DFT results

r2SCAN gives layered LiNbO₂ (gap: G0W0, wavelength: 1550, thickness: 500) a theoretical Kane energy of the transition across the least direct gap of 2.99 eV.